First-principles data

[RPBE//rev-vdW-DF2] bond scission of adsorbed HCOO that gives CO2* and H* on molybdenum (110) (remark: not checked against measurements): reaction energy with each species adsorbed separately = -0.12 eV
[r²SCAN+rVV10//rev-vdW-DF2] isomerization of the cyclic adsorbate cyclo[C(C)CCC(C)CHCH]* to ring-opened CCCHCHC(C)CC* on Ru(10-15) (remark: not checked against measurements): reaction energy with each species adsorbed separately = -0.59 eV